B4 Gd2 Rh5 (Fmmm) by DFT-r2SCAN → 5d-projected local density of states at the Fermi level per eV per gadolinium atom 0.54, 4f-projected local density of states at the Fermi level per eV per gadolinium atom 0.029, 4d-projected local density of states at the Fermi level per eV per rhodium atom 0.22, 2p-projected local density of states at the Fermi level per eV per boron atom 0.14
Pd3 Sc1 Y6 (Cmc2<sub>1</sub>) by DFT-r2SCAN → 4d-projected local density of states at the Fermi level per eV per yttrium atom 0.94, 3d-projected local density of states at the Fermi level per eV per scandium atom 1.19, 4d-projected local density of states at the Fermi level per eV per palladium atom 0.13
SrRh2 (P63/mmc) by DFT-r2SCAN → 4d-projected local density of states at the Fermi level per eV per strontium atom 0.19, 4d-projected local density of states at the Fermi level per eV per rhodium atom 0.88
Ba2 O6 Sb1 Sr1 (R-3) by DFT-r2SCAN → 5d-projected local density of states at the Fermi level per eV per barium atom 0.078, 4d-projected local density of states at the Fermi level per eV per strontium atom 0.036, 5s-projected local density of states at the Fermi level per eV per antimony atom 0.00, 5p-projected local density of states at the Fermi level per eV per antimony atom 0.005, 2p-projected local density of states at the Fermi level per eV per oxygen atom 0.92
Mn3RuN (Pmmm) by DFT-r2SCAN → 3d-projected local density of states at the Fermi level per eV per manganese atom 0.43, 4d-projected local density of states at the Fermi level per eV per ruthenium atom 0.95, 2p-projected local density of states at the Fermi level per eV per nitrogen atom 0.13
Au3 Ba8 (R-3) by DFT-r2SCAN → 5d-projected local density of states at the Fermi level per eV per barium atom 1.12, 5d-projected local density of states at the Fermi level per eV per gold atom 0.036
Ag3HgCl6 (P21/c) by r2SCAN+rVV10 → 4d-projected local density of states at the Fermi level per eV per silver atom 0.75, 5d-projected local density of states at the Fermi level per eV per mercury atom 0.051, 3p-projected local density of states at the Fermi level per eV per chlorine atom 0.51
Cu1 Ga2 Ir2 (P4/mbm) by DFT-r2SCAN → 5d-projected local density of states at the Fermi level per eV per iridium atom 0.39, 3d-projected local density of states at the Fermi level per eV per copper atom 0.15, 4s-projected local density of states at the Fermi level per eV per gallium atom 0.017, 4p-projected local density of states at the Fermi level per eV per gallium atom 0.16
Mo3 Sc1 W2 (P4/mmm) by DFT-r2SCAN → 3d-projected local density of states at the Fermi level per eV per scandium atom 0.68, 5d-projected local density of states at the Fermi level per eV per tungsten atom 0.27, 4d-projected local density of states at the Fermi level per eV per molybdenum atom 0.74
La2 Mn2 Ni15 (R-3m) by DFT-r2SCAN → 5d-projected local density of states at the Fermi level per eV per lanthanum atom 0.28, 4f-projected local density of states at the Fermi level per eV per lanthanum atom 0.047, 3d-projected local density of states at the Fermi level per eV per manganese atom 0.25, 3d-projected local density of states at the Fermi level per eV per nickel atom 0.78
Fe3 Mn1 Pt12 (P4/mmm) by DFT-r2SCAN → 3d-projected local density of states at the Fermi level per eV per manganese atom 0.32, 3d-projected local density of states at the Fermi level per eV per iron atom 0.40, 5d-projected local density of states at the Fermi level per eV per platinum atom 0.81
B3 Co1 V1 (Cmcm) by DFT-r2SCAN → 3d-projected local density of states at the Fermi level per eV per vanadium atom 0.94, 3d-projected local density of states at the Fermi level per eV per cobalt atom 0.55, 2p-projected local density of states at the Fermi level per eV per boron atom 0.053
B1 Ga1 La2 Pt6 (I4mm) by DFT-r2SCAN → 5d-projected local density of states at the Fermi level per eV per lanthanum atom 0.21, 4f-projected local density of states at the Fermi level per eV per lanthanum atom 0.025, 5d-projected local density of states at the Fermi level per eV per platinum atom 0.061, 4s-projected local density of states at the Fermi level per eV per gallium atom 0.019, 4p-projected local density of states at the Fermi level per eV per gallium atom 0.093, 2p-projected local density of states at the Fermi level per eV per boron atom 0.13
Bi1 Ni1 Zn1 (P2<sub>1</sub>/m) by DFT-r2SCAN → 3d-projected local density of states at the Fermi level per eV per nickel atom 0.38, 3d-projected local density of states at the Fermi level per eV per zinc atom 0.006, 6s-projected local density of states at the Fermi level per eV per bismuth atom 0.028, 6p-projected local density of states at the Fermi level per eV per bismuth atom 0.30
Ba2 Nb5 O15 Sr1 (P4/mbm) by DFT-r2SCAN → 5d-projected local density of states at the Fermi level per eV per barium atom 0.010, 4d-projected local density of states at the Fermi level per eV per strontium atom 0.011, 4d-projected local density of states at the Fermi level per eV per niobium atom 0.47, 2p-projected local density of states at the Fermi level per eV per oxygen atom 0.016
Sc5Co2Sb (I4/mcm) by DFT-r2SCAN → 3d-projected local density of states at the Fermi level per eV per scandium atom 0.71, 3d-projected local density of states at the Fermi level per eV per cobalt atom 0.52, 5s-projected local density of states at the Fermi level per eV per antimony atom 0.005, 5p-projected local density of states at the Fermi level per eV per antimony atom 0.084
Ag1 S4 U1 Y1 (Imma) by r2SCAN+rVV10 → 4d-projected local density of states at the Fermi level per eV per silver atom 0.003, 4d-projected local density of states at the Fermi level per eV per yttrium atom 0.067, 6d-projected local density of states at the Fermi level per eV per uranium atom 0.019, 5f-projected local density of states at the Fermi level per eV per uranium atom 0.46, 3p-projected local density of states at the Fermi level per eV per sulfur atom 0.014
Bi1 Ga1 (Cmcm) by r2SCAN+rVV10 → 4s-projected local density of states at the Fermi level per eV per gallium atom 0.091, 4p-projected local density of states at the Fermi level per eV per gallium atom 0.28, 6s-projected local density of states at the Fermi level per eV per bismuth atom 0.039, 6p-projected local density of states at the Fermi level per eV per bismuth atom 0.46
La2Ni4GaAs3 (P-4m2) by DFT-r2SCAN → 4p-projected local density of states at the Fermi level per eV per arsenic atom 0.29
Cr3 Na4 O8 Zn1 (R-3m) by r2SCAN+U → 3d-projected local density of states at the Fermi level per eV per zinc atom 0.15, 3d-projected local density of states at the Fermi level per eV per chromium atom 0.89, 2p-projected local density of states at the Fermi level per eV per oxygen atom 0.29
Au4 Cs7 F1 (C2/m) by DFT-r2SCAN → 5d-projected local density of states at the Fermi level per eV per gold atom 0.005, 2p-projected local density of states at the Fermi level per eV per fluorine atom 0.014
Mn5 Ru3 (Cmmm) by DFT-r2SCAN → 3d-projected local density of states at the Fermi level per eV per manganese atom 0.36, 4d-projected local density of states at the Fermi level per eV per ruthenium atom 0.71
Ag1 Au4 Ba1 Sn2 (R-3m) by DFT-r2SCAN → 5d-projected local density of states at the Fermi level per eV per barium atom 0.24, 4d-projected local density of states at the Fermi level per eV per silver atom 0.035, 5d-projected local density of states at the Fermi level per eV per gold atom 0.060, 5s-projected local density of states at the Fermi level per eV per tin atom 0.073, 5p-projected local density of states at the Fermi level per eV per tin atom 0.38
In4Sb3As (P-43m) by r2SCAN+rVV10 → 5s-projected local density of states at the Fermi level per eV per indium atom 0.00, 5p-projected local density of states at the Fermi level per eV per indium atom 0.00, 5s-projected local density of states at the Fermi level per eV per antimony atom 0.00, 5p-projected local density of states at the Fermi level per eV per antimony atom 0.003, 4s-projected local density of states at the Fermi level per eV per arsenic atom 0.00, 4p-projected local density of states at the Fermi level per eV per arsenic atom 0.002